Calculations on GaAl<sub>2</sub>P<sub>2</sub>Sb [Imm2, #44] with LDA yield a bulk modulus of 77 GPa.
Calculations on Ti<sub>2</sub>WSi<sub>2</sub> [P4/mbm, #127] with HSE06 yield a lowest optical phonon at the zone centre (negative if imaginary) of 95.28 cm⁻¹.
Calculations on Ti3GeTe8 [P2] with r2SCAN yield a calculated band gap of 0.0 eV.
With PBEsol, we obtain for Ag3AlGa2O6 [C2/m] (+2% uniaxial strain along [001], other dimensions held) (remark: doubtful) a static permittivity of 12.
With SevenNet-0 (machine-learned potential), we obtain for CuAgGaAlO<sub>4</sub> [I-4, #82] a volume of 13 Å³/atom.
Calculations on InAlPSb [Pmm2, #25] with r2SCAN (remark: without LO-TO splitting) yield a top optical phonon of 381 cm-1.
Calculations on gadolinium nickel borocarbide [I4/mmm, #139] with PBEsol yield a density of 8.002 g/cm³, a mean distance to the nearest neighbour of 1.851 Å, a lattice constant a of 3.542 Å, a lattice constant c of 10.20 Å and a mean distance from the Gd site to its 4 nearest neighbours of 2.505 Å. Experiment gives it a = 3.588, c = 10.392 Å (298 K).
Calculations on NbW<sub>2</sub>MoC<sub>4</sub> [Cmm2, #35] with r2SCAN yield an energy of formation of -0.2 eV/atom.